Calculated properties

Task: estimate the r2SCAN meta-GGA result for NpSi in Cmcm, #63.
Answer: Si–Si nearest-neighbor distance 2.45 Å and shortest Np–Si distance 3.01 Å

Task: estimate the r2SCAN meta-GGA result for Ir2NbGa in P4/mmm.
Answer: L* (CIELAB colour) 78, redness (a*) -2, b* -4 and chroma (C*ab) 5

Q: What does r2SCAN meta-GGA give for Zr2FeP in P2_1/m, #11?
A: The EFG Vzz (Fe) is 4.39 ×10²¹ V/m², the EFG asymmetry (Fe) is 0.46, the EFG Vzz (P) is -0.71 ×10²¹ V/m² and the EFG asymmetry (P) is 0.73.

Q: What does r2SCAN meta-GGA give for Sr2PtIrN2 in Pmmm?
A: The reflectance at 450 nm is 33 %, the reflectance at 550 nm is 36 %, the reflectance at 633 nm is 51 % and the reflectance at 650 nm is 52 %.